{"compound": "hydroxylated (101) face of α-cristobalite SiO2 with 4.9 OH nm⁻² present as single silanols", "system": "band of the bend of OH bonded to Ge (the lower in wavenumber of 2 such; one mode per cell) at the reacting site after the step Ge-O-H* + Hf(NMe2)4 → Ge-O-Hf(NMe2)3* + HNMe2 (earlier: GeCl4 binds at O-H and loses Cl as HCl, then H2O replaces the grafted group's Cl with OH, releasing HCl (three times)), cell area 1.6 nm²", "method": "DFT (PBEsol)", "remark": "not checked against measurements; the product may have lower forms", "surface-normal component of the infrared intensity per cell [km/mol]": 0.7}